Simulation summary

compound; system; theory; remark; segregation energy from a substitutional site in bulk Ru (negative if bound) (most stable site) [eV]
Nb at the Σ7 (21-30)[0001] symmetric tilt grain boundary in hcp Ru; one solute atom per 0.61 nm²; r2SCAN meta-GGA; this method missed its lab check; -1.15